ZrCu2Ni2Ga (No. 44); r2SCAN (remark: without LO-TO splitting); top zone-centre optical mode 367 cm⁻¹
Fr3Cs3H2Br4 (No. 12); PBEsol; Voigt–Reuss–Hill shear modulus 5.40 GPa; E_Hill 13.80 GPa; isotropic Poisson ratio (VRH) 0.279; longitudinal sound speed in the polycrystalline material 1.974 km/s; isotropic aggregate VS 1.093 km/s
ordered Nb0.4Ta0.6 (No. 12); PET-OMat-S (machine-learned potential); frequency of the lowest Γ-point optical mode (negative values denote imaginary frequencies) 71.22 cm⁻¹
ScInS2 (No. 194); PBEsol (remark: without LO-TO splitting); top zone-centre optical mode 361 cm⁻¹
ordered WGe0.25Si1.75 (No. 25); SevenNet-l3i5 (machine-learned potential); bulk modulus 218 GPa
Ti4SnS5Se5 (P3m1); optB88-vdW (remark: doubtful: it includes the strain energy of another functional's geometry); ΔEf -1.1 eV atom⁻¹
LiRhSSe (R3m); PBEsol (remark: doubtful: the cell is unstable against strain in DFT); elastic stiffness coefficient c11 124.5 GPa; elastic stiffness coefficient c12 47.94 GPa; elastic stiffness coefficient c13 29.63 GPa; elastic stiffness coefficient c33 71.31 GPa; elastic stiffness coefficient c44 -19.98 GPa
Mg3ZnO4 (Cmmm), at 8 GPa; rigid-ion Morse (force field); atomic volume 9 A^3/atom
Al3BP3As (Pmm2), +0.5% biaxial strain in the (001) plane; PET-OMat-S (machine-learned potential); mean κ_lat (T = 300 K) 28.09 W m-1 K-1; κl,avg (300 K, no isotope scattering) 28.18 W m-1 K-1
YCo2Si2 (No. 139); SG4; electronic density of states near the Fermi level (within about 0.2 eV) 0.561 states/eV per atom
PtAuAg2 (No. 99); r2SCAN; ΔEf 0.0 eV atom⁻¹
tungsten diboride (No. 166); WC; electronic density of states near the Fermi level (within about 0.2 eV) 0.300 states/eV per atom